Calculations on Mg2LaZnHg in Cmcm, no. 63 with r2SCAN (remark: doubtful: the cell and its end members may not have kept one structure) yield an energy of mixing from Mg2LaZn2 and Mg2LaHg2 in the I4/mmm structure of -2.706 meV/atom. Calculations on ordered Mg2Zn0.5Hg1.5La in Amm2, no. 38 with PET-OMat-S (machine-learned potential) (remark: doubtful: the cell and its end members may not have kept one structure) yield an energy of mixing from Mg2LaZn2 and Mg2LaHg2 in the I4/mmm structure of 2.313 meV/atom.